crystal; symmetry; case; theory; remark; result
TiCl4 adsorbed on chlorinated α-Al2O3(0001), with 5.1 terminal Cl and 5.1 bridging OH per nm²; -; adsorbed as the whole molecule, 0.73 per square nanometre; rev-vdW-DF2//r2SCAN+rVV10; not checked against measurements; adsorption energy (negative if bound) -0.22 eV
Cr(OH)⁺ + OH + 2e⁻ channel in electron ionization of gas-phase Cr(OH)2; -; -; B2GP-PLYP-D3(BJ)//ωB97X-D3(BJ); not checked against measurements; thermochemical threshold energy at 0 K 11.65 eV
dissociative electron capture by gaseous B(O)H to give BO + H⁻; -; -; ωB97M-V//ωB97X-D3(BJ); not checked against measurements; thermochemical threshold energy at 0 K 4.09 eV
monolayer WS2 sandwiched between two MoS2 monolayers in AbA BcB CaC registry (lettered from the bottom); -; stacking sequence read from the bottom up, capital letters denote anions, lattice-matched by strain; r2SCAN+rVV10; not checked against measurements; "electron transfer upward from layer 1 to layer 2 0.67 ×10¹² cm⁻²; electron transfer upward from layer 2 to layer 3 2.71 ×10¹² cm⁻²"
the gas-phase reaction Mo(MeCp)(CO)(NO) + cyclo[NHSiH2NHSiH2] → MoH(cyclo[NSiH2NHSiH2])(MeCp)(CO)(NO); -; "second reactant: a molecular model of a silazane ring of two Si; surface modeled: silicon nitride"; transition-state theory with Eckart tunneling on PW6B95-D3(BJ)//ωB97X-D3(BJ); "not checked against measurements; a structure keeps a stray imaginary mode; overstated, as the saddle lies below the reactants; the pair may be trapped as a complex"; "log10 of the rate constant in cm³ molecule⁻¹ s⁻¹ (100 °C, high-pressure limit) -13.1; log10 of the rate constant in cm³ molecule⁻¹ s⁻¹ (200 °C, high-pressure limit) -13.6; log10 of the rate constant in cm³ molecule⁻¹ s⁻¹ (300 °C, high-pressure limit) -13.8; log10 of the rate constant in cm³ molecule⁻¹ s⁻¹ (400 °C, high-pressure limit) -14.0"
H interstitial in amorphous In-Ga-Zn-O (In:Ga:Zn = 2:1:1); -; structure 7, 171 atoms per cell, EF = EC, μ = ½E(H2); HSE06 (relaxed in HSE06); "a learned potential made the glass; not checked against measurements; includes a lasting rearrangement of the glass"; formation energy at the most stable site (charge -1, as a hydroxyl beside two trapped electrons) -0.21 eV
reaction intermediate of NiCl2 + AlH3 → NiHCl + AlH2Cl (ligand exchange, gas phase); -; multiplicity = 3, bonds present: both old and new; PBE0-D3(BJ)//ωB97X-D3(BJ); not checked against measurements; enthalpy at 298 K relative to the separated reactants -182.3 kJ/mol
gaseous Fe(CO)3; -; name: tricarbonyliron; ωB97M-V//ωB97X-D3(BJ); unsure, as CCSD(T) disagrees; adiabatic ionization energy 6.62 eV
amorphous In-Ga-Zn-O (In:Ga:Zn = 3:1:2); -; "In atom (bonded to 5 O; 2.76 Å from the defect) at interstitial H (charge -1; as a hydroxyl; nearest metals Zn at 2.3 Å, Zn at 2.5 Å, In at 2.8 Å, In at 2.8 Å and Zn at 2.9 Å)"; LAK on r2SCAN geometries; "such values missed their lab check, which had only other elements; a learned potential made the glass; it may ionize in a larger cell; metals trap two of the electrons, and in HSE06 such forms are almost never as stable as charge +1"; quadrupole coupling C_Q of ¹¹⁵In 179 MHz
Ga2O3 with an amorphous structure; -; "Ga atom (bonded to 4 O; 3.79 Å from the defect) at an O vacancy holding one H (charge +1; as H on metal; the missing O was bonded to 3 Ga; nearest metals Ga at 1.8 Å, Ga at 1.9 Å, Ga at 2.4 Å, Ga at 3.3 Å and Ga at 3.6 Å)"; LAK on r2SCAN geometries; "such values missed their lab check; a learned potential made the glass; the sign means little, as η is near 1"; quadrupole coupling C_Q of ⁷¹Ga 19.1 MHz
cubic rocksalt (B1) GaN with zinc and titanium substituting 25% and 25% of the cations, respectively; -; stress-free, Ga24Zn12Ti12N48 SQS supercell, one configuration; DFT-LDA; not checked against measurements; lattice constant a 4.214 Å
reactant complex of the gas-phase ligand exchange Si(CH3)3(N(CH3)2) + Zn(C2H5)2 → Si(CH2CH3)(CH3)2(N(CH3)2) + Zn(C2H5)(CH3); -; singlet spin state; r2SCAN-D4//ωB97X-D3(BJ); not checked against measurements; enthalpy at 298 K relative to the separated reactants -39.3 kJ/mol
alpha-quartz silica; P3_221, No. 154; Cd_Si center, total magnetization (μB): 4 for q = +2, 3 for q = +1, metastable minimum for q = +1; HSE; "the same atoms are lower as another defect; the spin is unsure"; "mass-weighted displacement ΔQ between the charge states (+2/+1) 3.67 amu^½ Å; largest displacement of an atom between the charge states (+2/+1) 0.27 Å"
gas-phase reaction ZnCl(NHtBu) → ZnCl(NH2) + Me2C=CH2; -; -; PBE0-D3(BJ); -; "magnitude of the transition state's imaginary frequency 1124 cm-1; C-H distance in the transition state (breaking bond) 1.705 Å; N-C distance in the transition state (breaking bond) 1.601 Å; N-H distance in the transition state (forming bond) 1.136 Å"
amorphous In-Ga-Zn-O (In:Ga:Zn = 1:1:2); -; "In atom (bonded to 6 O; 3.78 Å from the defect) at interstitial H (charge +1; as a hydroxyl; nearest metals Zn at 2.3 Å, In at 2.6 Å, In at 2.8 Å, Ga at 2.8 Å and Zn at 3.3 Å)"; r²SCAN; "not checked against measurements; a learned potential made the glass; without the cell's charged background, about 0.2 eV higher per unit of positive charge; with the core hole its sign may differ"; "initial-state In 1s binding-energy shift (relative to its element's mean in the defect-free film) 0.30 eV; initial-state In 1s binding-energy shift (relative to the same atom without the defect) 0.07 eV"
iPrOH adsorbed on bare β-Mo2N(001); -; adsorbed as the whole molecule, 0.69 per square nanometre; r2SCAN+rVV10; the surface is metastable, as it has a lower form; "shortest bond from adsorbate O to surface Mo 2.26 Å; largest change in C-O bond length on adsorption 0.031 Å; largest change in C-C bond length on adsorption -0.010 Å"
the reaction CH2CHCO* → CHCHCO* + H* on Ru(0001); -; -; harmonic transition-state theory on RPBE//rev-vdW-DF2; -; "log10 of the forward rate constant in s⁻¹ (200 °C) 11.5; log10 of the forward rate constant in s⁻¹ (300 °C) 11.8; log10 of the forward rate constant in s⁻¹ (400 °C) 12.0; log10 of the backward rate constant in s⁻¹ (300 °C, per site at unit coverages) 8.2"
pair of neutral B and Cl atoms in vacuum; -; vs. Ecm, classical scattering on the repulsive part of V(r), lowest state found; scalar-relativistic MP2; not checked against measurements; "momentum-transfer cross section (at 100 eV) 1.96 Å²; momentum-transfer cross section (at 300 eV) 0.960 Å²; momentum-transfer cross section (at 1000 eV) 0.379 Å²; momentum-transfer cross section (at 3000 eV) 0.137 Å²"
anatase TiO2; -; (112) film at -2% biaxial strain, space group C2/c; GGA-PBEsol; not checked against measurements; "strain energy relative to the stress-free cell 19.3 meV per formula unit; mean in-plane stress (positive if tensile) -4.6 GPa"
gaseous TiMeF⁺; -; cation of: fluoro(methyl)titanium; ωB97M-V//ωB97X-D3(BJ); -; ground-state spin multiplicity 2
tantalum hemicarbide; P-3m1, No. 164; aluminum impurity atoms dissolved, chemical-potential range limited by precipitation of the pure elements or by vacancies forming spontaneously, without other compounds as competing phases; r²SCAN; not checked against measurements; "equilibrium activation energy of diffusion as an interstitial, from its most stable site (Ta-rich) 7.41 eV; equilibrium activation energy of diffusion as an interstitial, from its most stable site (C-rich) 8.51 eV"
adsorbed WCl5 on β-Si3N4(0001) terminated with 6.0 F plus 6.0 NH per nm²; -; adsorbed as the whole molecule, 0.67 per square nanometre; r2SCAN+rVV10; -; "net Bader charge on the adsorbate 0.01 e; vacuum level shift on adsorption 0.28 eV; magnitude of the adsorbate's Hirshfeld spin moment 0.98 μB"
filled β-Mn-type Mo3Pd2N; -; relaxed using the r2SCAN functional; r2SCAN + SOC; -; product ρλ of resistivity and mean free path (constant mean free path) 54.0 ×10⁻¹⁶ Ω m²
a-HfO2 with a surface OH coverage of 6.7 per nm²; -; "reaction O-H* + MoCl5 → O-MoCl4* + HCl at a full inhibitor layer of ethanol (bound by EtOH + OH* → C2H5O* + H2O; 5.9 per nm²), surface cell area 1.19 nm², p = 10 Pa"; transition-state theory on HSE06-D3(BJ)//r2SCAN+rVV10; "not checked against measurements; from a constrained structure, not a true saddle; its electronic state is in doubt; one patch of a glass that a learned potential made; with estimated vibrations"; "log10 of the net rate per site in s⁻¹, ignoring competing reactions (250 °C) -3.3; log10 of the net rate per site in s⁻¹, ignoring competing reactions (400 °C) -3.0; log10 of the net rate per site in s⁻¹, ignoring competing reactions (550 °C) -2.8"